First-principles data

crystal	symmetry	case	theory	remark	isotropic component of the ¹⁷⁷Hf hyperfine tensor [MHz]	¹⁷⁷Hf dipolar HFC A_dip (A∥ = A_iso + 2A_dip) [MHz]
monoclinic HfO2	-	S–Al complex (S_O–Al_Hf), charge 0, spin 1/2, on the O site with 3 Hf at a mean 2.08 Å, about C1 symmetry, nucleus: Hf with 7 O at 2.08 to 2.24 Å and 1 S at 3.02 Å, 3.02 Å from the atom with the most spin	DD-PBE0 on HSE06 geometries	this charge is never the stable one; the isotropic part lacks core polarization	-11.6	0.35
ordered Hf0.5Zr0.5O2	Pc	F–Al complex (F_O–Al_Zr), polar orthorhombic phase, Hf and Zr in alternate (001) planes, charge -1, spin 1/2, on the O site with 1 Hf and 2 Zr at a mean 2.11 Å, about C1 symmetry, nucleus: Hf with 7 O at 2.05 to 2.25 Å, 3.44 Å from the atom with the most spin	DD-PBE0 on HSE06 geometries	hardly checked against measurements for such a metal; the isotropic part lacks core polarization	31.1	-0.78